r2SCAN+rVV10 gives a freestanding (011)-oriented ZrO2 thin film 8 cation layers thick, cut from the ferroelectric orthorhombic Pca2_1 phase (c-axis polarization, per 38 Å² cell: 2 extra F⁻ on the positive side, 2 F in place of O on the negative side) (remark: not checked against measurements; includes the effect of the field from its faces' net charge; it may have no barrier to the lower form; only metastable) an excess stress per surface in the direction of the 5.27 Å cell edge (positive values tensile) of -1.66 N/m, a surface excess stress per side of the slab, at right angles to the 5.27 Å cell axis (negative if compressive) of 3.46 N/m and an abs. excess shear stress (per face, along the 5.27 Å cell axis) of 0.02 N/m.